Task: estimate the GGA-PBEsol result for interstitial Na (Na_i) diffusion in gallium monoarsenide (path: the lowest for long-range travel, charge +1) (remark: the same calculation in r2SCAN missed its lab check).
Answer: minimum eigenvalue of ΔP_ij = P_ij(saddle) − ⟨P_ij(ground state)⟩, averaged over orientations, P being the elastic dipole tensor (positive for expansion) -2.9 eV, intermediate principal value of the saddle-point elastic dipole tensor relative to the orientation-averaged ground state (positive = expansive) 4.9 eV and max. principal value of the migration dipole tensor, transition state minus orientational average of the ground state (> 0 for expansion) 4.9 eV

Task: estimate the GGA-PBEsol result for interstitial As (As_i) diffusion in 4H-carborundum (path: the lowest for long-range travel within one plane, charge +3) (remark: not checked against measurements).
Answer: minimum eigenvalue of ΔP_ij = P_ij(saddle) − ⟨P_ij(ground state)⟩, averaged over orientations, P being the elastic dipole tensor (positive for expansion) -20.4 eV, intermediate principal value of the saddle-point elastic dipole tensor relative to the orientation-averaged ground state (positive = expansive) -15.1 eV and max. principal value of the migration dipole tensor, transition state minus orientational average of the ground state (> 0 for expansion) -6.5 eV

Q: What does HSE06 hybrid DFT give for interstitial C (C_i) diffusion in monoclinic hafnium zirconate (space group Pc, No. 7) (an ordered alloy, path: the lowest for long-range travel along one line, charge -2) (remark: a rival form or path lies close; not checked against measurements)?
A: The minimum eigenvalue of ΔP_ij = P_ij(saddle) − ⟨P_ij(ground state)⟩, averaged over orientations, P being the elastic dipole tensor (positive for expansion) is -12.6 eV, the intermediate principal value of the saddle-point elastic dipole tensor relative to the orientation-averaged ground state (positive = expansive) is -4.5 eV and the max. principal value of the migration dipole tensor, transition state minus orientational average of the ground state (> 0 for expansion) is 7.4 eV.

Q: What does r2SCAN meta-GGA give for interstitial vanadium diffusion in baddeleyite-type hafnium(IV) oxide (path: the lowest for long-range travel along one line, charge +2) (remark: a rival form or path lies close; the supercell may bias an open shell's anisotropy; not checked against measurements)?
A: The minimum eigenvalue of ΔP_ij = P_ij(saddle) − ⟨P_ij(ground state)⟩, averaged over orientations, P being the elastic dipole tensor (positive for expansion) is 2.8 eV, the intermediate principal value of the saddle-point elastic dipole tensor relative to the orientation-averaged ground state (positive = expansive) is 7.8 eV and the max. principal value of the migration dipole tensor, transition state minus orientational average of the ground state (> 0 for expansion) is 27.1 eV.

Q: What does r2SCAN meta-GGA give for the vanadium–vacancy pair moving on the Rh sublattice in elemental rhodium (path: the lowest for long-range travel) (remark: a rival form or path lies close; the same calculation in PBEsol missed its lab check)?
A: The minimum eigenvalue of ΔP_ij = P_ij(saddle) − ⟨P_ij(ground state)⟩, averaged over orientations, P being the elastic dipole tensor (positive for expansion) is 1.7 eV, the intermediate principal value of the saddle-point elastic dipole tensor relative to the orientation-averaged ground state (positive = expansive) is 1.7 eV and the max. principal value of the migration dipole tensor, transition state minus orientational average of the ground state (> 0 for expansion) is 11.5 eV.

Task: estimate the GGA-PBEsol result for the Si–vacancy pair moving on the B sublattice in cubic boron nitride (space group F-43m, No. 216) (path: the lowest for long-range travel, charge -2) (remark: not checked against measurements).
Answer: minimum eigenvalue of ΔP_ij = P_ij(saddle) − ⟨P_ij(ground state)⟩, averaged over orientations, P being the elastic dipole tensor (positive for expansion) -4.9 eV, intermediate principal value of the saddle-point elastic dipole tensor relative to the orientation-averaged ground state (positive = expansive) -3.5 eV and max. principal value of the migration dipole tensor, transition state minus orientational average of the ground state (> 0 for expansion) 13.7 eV

Q: What does HSE06 hybrid DFT give for interstitial Br (Br_i) diffusion in cubic carbon (space group Fd-3m, No. 227) (path: the lowest for long-range travel, charge +1) (remark: the same calculation in r2SCAN missed its lab check)?
A: The minimum eigenvalue of ΔP_ij = P_ij(saddle) − ⟨P_ij(ground state)⟩, averaged over orientations, P being the elastic dipole tensor (positive for expansion) is -32.2 eV, the intermediate principal value of the saddle-point elastic dipole tensor relative to the orientation-averaged ground state (positive = expansive) is -18.7 eV and the max. principal value of the migration dipole tensor, transition state minus orientational average of the ground state (> 0 for expansion) is 52.9 eV.

Task: estimate the GGA-PBEsol result for interstitial Li (Li_i) diffusion in elemental silicon (path: the lowest for long-range travel, charge +1) (remark: the same calculation in r2SCAN missed its lab check).
Answer: minimum eigenvalue of ΔP_ij = P_ij(saddle) − ⟨P_ij(ground state)⟩, averaged over orientations, P being the elastic dipole tensor (positive for expansion) -0.6 eV, intermediate principal value of the saddle-point elastic dipole tensor relative to the orientation-averaged ground state (positive = expansive) 2.7 eV and max. principal value of the migration dipole tensor, transition state minus orientational average of the ground state (> 0 for expansion) 2.7 eV

Task: estimate the r2SCAN meta-GGA result for interstitial As (As_i) diffusion in monoclinic zirconium(IV) oxide (space group P2_1/c, No. 14) (path: the lowest for long-range travel within one plane, charge -1) (remark: not checked against measurements).
Answer: minimum eigenvalue of ΔP_ij = P_ij(saddle) − ⟨P_ij(ground state)⟩, averaged over orientations, P being the elastic dipole tensor (positive for expansion) 3.8 eV, intermediate principal value of the saddle-point elastic dipole tensor relative to the orientation-averaged ground state (positive = expansive) 14.1 eV and max. principal value of the migration dipole tensor, transition state minus orientational average of the ground state (> 0 for expansion) 31.3 eV

Q: What does GGA-PBEsol give for interstitial Pd (Pd_i) diffusion in zinc-blende SiGe (space group F-43m, No. 216) (an ordered alloy, path: the lowest for long-range travel, charge 0) (remark: not checked against measurements)?
A: The minimum eigenvalue of ΔP_ij = P_ij(saddle) − ⟨P_ij(ground state)⟩, averaged over orientations, P being the elastic dipole tensor (positive for expansion) is -1.8 eV, the intermediate principal value of the saddle-point elastic dipole tensor relative to the orientation-averaged ground state (positive = expansive) is -0.4 eV and the max. principal value of the migration dipole tensor, transition state minus orientational average of the ground state (> 0 for expansion) is 0.4 eV.

Q: What does HSE06 hybrid DFT give for interstitial P (P_i) diffusion in cubic calcium difluoride (space group Fm-3m, No. 225) (path: the lowest for long-range travel within one plane, charge -1) (remark: a rival form or path lies close; not checked against measurements)?
A: The minimum eigenvalue of ΔP_ij = P_ij(saddle) − ⟨P_ij(ground state)⟩, averaged over orientations, P being the elastic dipole tensor (positive for expansion) is -7.7 eV, the intermediate principal value of the saddle-point elastic dipole tensor relative to the orientation-averaged ground state (positive = expansive) is -5.7 eV and the max. principal value of the migration dipole tensor, transition state minus orientational average of the ground state (> 0 for expansion) is 10.1 eV.

Q: What does HSE06 hybrid DFT give for As migration by the interstitial mechanism in wurtzite GaN (space group P63mc) (path: the lowest for long-range travel within one plane, charge +3) (remark: a rival form or path lies close; not checked against measurements)?
A: The minimum eigenvalue of ΔP_ij = P_ij(saddle) − ⟨P_ij(ground state)⟩, averaged over orientations, P being the elastic dipole tensor (positive for expansion) is -15.5 eV, the intermediate principal value of the saddle-point elastic dipole tensor relative to the orientation-averaged ground state (positive = expansive) is 2.2 eV and the max. principal value of the migration dipole tensor, transition state minus orientational average of the ground state (> 0 for expansion) is 14.9 eV.

Q: What does GGA-PBEsol give for the Y–vacancy pair moving on the Al sublattice in aluminium nitride (path: the lowest for long-range travel within one plane, charge -3) (remark: a rival form or path lies close; not checked against measurements)?
A: The minimum eigenvalue of ΔP_ij = P_ij(saddle) − ⟨P_ij(ground state)⟩, averaged over orientations, P being the elastic dipole tensor (positive for expansion) is -14.5 eV, the intermediate principal value of the saddle-point elastic dipole tensor relative to the orientation-averaged ground state (positive = expansive) is 0.7 eV and the max. principal value of the migration dipole tensor, transition state minus orientational average of the ground state (> 0 for expansion) is 11.2 eV.

Q: What does r2SCAN meta-GGA give for Sb migration by the vacancy mechanism in CuAu-I ordered InGaAs2 (space group P-4m2) (an ordered alloy, path: the lowest for long-range travel, on As's site, paired with a vacancy of As, charge +1) (remark: a rival form or path lies close; not checked against measurements)?
A: The minimum eigenvalue of ΔP_ij = P_ij(saddle) − ⟨P_ij(ground state)⟩, averaged over orientations, P being the elastic dipole tensor (positive for expansion) is -6.8 eV, the intermediate principal value of the saddle-point elastic dipole tensor relative to the orientation-averaged ground state (positive = expansive) is 2.1 eV and the max. principal value of the migration dipole tensor, transition state minus orientational average of the ground state (> 0 for expansion) is 5.3 eV.

Task: estimate the GGA-PBEsol result for interstitial Li (Li_i) diffusion in cubic boron monoarsenide (space group F-43m, No. 216) (path: the lowest for long-range travel, charge +1) (remark: not checked against measurements).
Answer: minimum eigenvalue of ΔP_ij = P_ij(saddle) − ⟨P_ij(ground state)⟩, averaged over orientations, P being the elastic dipole tensor (positive for expansion) -2.1 eV, intermediate principal value of the saddle-point elastic dipole tensor relative to the orientation-averaged ground state (positive = expansive) 4.5 eV and max. principal value of the migration dipole tensor, transition state minus orientational average of the ground state (> 0 for expansion) 4.5 eV

Q: What does r2SCAN meta-GGA give for S migration by the interstitial mechanism in beta-Si3N4 (space group P63/m) (path: the lowest for long-range travel along one line, charge 0) (remark: not checked against measurements)?
A: The minimum eigenvalue of ΔP_ij = P_ij(saddle) − ⟨P_ij(ground state)⟩, averaged over orientations, P being the elastic dipole tensor (positive for expansion) is -12.2 eV, the intermediate principal value of the saddle-point elastic dipole tensor relative to the orientation-averaged ground state (positive = expansive) is -0.9 eV and the max. principal value of the migration dipole tensor, transition state minus orientational average of the ground state (> 0 for expansion) is 5.9 eV.

Q: What does HSE06 hybrid DFT give for interstitial Li (Li_i) diffusion in anatase titanium(IV) oxide (space group I4_1/amd, No. 141) (path: the lowest for long-range travel, charge +1) (remark: not checked against measurements)?
A: The minimum eigenvalue of ΔP_ij = P_ij(saddle) − ⟨P_ij(ground state)⟩, averaged over orientations, P being the elastic dipole tensor (positive for expansion) is -4.1 eV, the intermediate principal value of the saddle-point elastic dipole tensor relative to the orientation-averaged ground state (positive = expansive) is 1.2 eV and the max. principal value of the migration dipole tensor, transition state minus orientational average of the ground state (> 0 for expansion) is 4.0 eV.

Q: What does HSE06 hybrid DFT give for interstitial B (B_i) diffusion in sinoite (disilicon dinitride oxide) (path: the lowest for long-range travel within one plane, charge -1) (remark: not checked against measurements)?
A: The minimum eigenvalue of ΔP_ij = P_ij(saddle) − ⟨P_ij(ground state)⟩, averaged over orientations, P being the elastic dipole tensor (positive for expansion) is -8.4 eV, the intermediate principal value of the saddle-point elastic dipole tensor relative to the orientation-averaged ground state (positive = expansive) is -5.6 eV and the max. principal value of the migration dipole tensor, transition state minus orientational average of the ground state (> 0 for expansion) is 7.2 eV.

Task: estimate the r2SCAN meta-GGA result for interstitial Si (Si_i) diffusion in cubic yttrium sesquioxide (space group Ia-3, No. 206) (path: the lowest for long-range travel, charge +4) (remark: not checked against measurements).
Answer: minimum eigenvalue of ΔP_ij = P_ij(saddle) − ⟨P_ij(ground state)⟩, averaged over orientations, P being the elastic dipole tensor (positive for expansion) -12.4 eV, intermediate principal value of the saddle-point elastic dipole tensor relative to the orientation-averaged ground state (positive = expansive) -1.6 eV and max. principal value of the migration dipole tensor, transition state minus orientational average of the ground state (> 0 for expansion) 1.1 eV

Task: estimate the GGA-PBEsol result for the Zr–vacancy pair moving on the Co sublattice in fluorite-type cobalt disilicide (path: the lowest for long-range travel) (remark: a rival form or path lies close; not checked against measurements).
Answer: minimum eigenvalue of ΔP_ij = P_ij(saddle) − ⟨P_ij(ground state)⟩, averaged over orientations, P being the elastic dipole tensor (positive for expansion) -5.1 eV, intermediate principal value of the saddle-point elastic dipole tensor relative to the orientation-averaged ground state (positive = expansive) 4.1 eV and max. principal value of the migration dipole tensor, transition state minus orientational average of the ground state (> 0 for expansion) 7.4 eV

Task: estimate the r2SCAN meta-GGA result for interstitial Al (Al_i) diffusion in germanium (path: the lowest for long-range travel, charge +1) (remark: this method missed its lab check).
Answer: minimum eigenvalue of ΔP_ij = P_ij(saddle) − ⟨P_ij(ground state)⟩, averaged over orientations, P being the elastic dipole tensor (positive for expansion) -1.5 eV, intermediate principal value of the saddle-point elastic dipole tensor relative to the orientation-averaged ground state (positive = expansive) 3.0 eV and max. principal value of the migration dipole tensor, transition state minus orientational average of the ground state (> 0 for expansion) 3.0 eV

Task: estimate the r2SCAN meta-GGA result for W migration by the interstitial mechanism in theta-Al2O3 (space group C2/m) (path: the lowest for long-range travel along one line, charge +2) (remark: a rival form or path lies close; the supercell may bias an open shell's anisotropy; not checked against measurements).
Answer: minimum eigenvalue of ΔP_ij = P_ij(saddle) − ⟨P_ij(ground state)⟩, averaged over orientations, P being the elastic dipole tensor (positive for expansion) -12.7 eV, intermediate principal value of the saddle-point elastic dipole tensor relative to the orientation-averaged ground state (positive = expansive) -8.8 eV and max. principal value of the migration dipole tensor, transition state minus orientational average of the ground state (> 0 for expansion) 9.8 eV

Task: estimate the GGA-PBEsol result for the Al–vacancy pair moving on the Ga sublattice in gallium monophosphide (path: the lowest for long-range travel, charge -3) (remark: a rival form or path lies close; not checked against measurements).
Answer: minimum eigenvalue of ΔP_ij = P_ij(saddle) − ⟨P_ij(ground state)⟩, averaged over orientations, P being the elastic dipole tensor (positive for expansion) -3.3 eV, intermediate principal value of the saddle-point elastic dipole tensor relative to the orientation-averaged ground state (positive = expansive) -0.1 eV and max. principal value of the migration dipole tensor, transition state minus orientational average of the ground state (> 0 for expansion) 5.0 eV

Task: estimate the RPBE result for Ru vacancy migration in elemental ruthenium (path: a nearest-neighbour hop in the basal plane) (remark: the same calculation in PBEsol missed its lab check).
Answer: minimum eigenvalue of ΔP_ij = P_ij(saddle) − ⟨P_ij(ground state)⟩, averaged over orientations, P being the elastic dipole tensor (positive for expansion) 0.9 eV, intermediate principal value of the saddle-point elastic dipole tensor relative to the orientation-averaged ground state (positive = expansive) 6.3 eV and max. principal value of the migration dipole tensor, transition state minus orientational average of the ground state (> 0 for expansion) 9.5 eV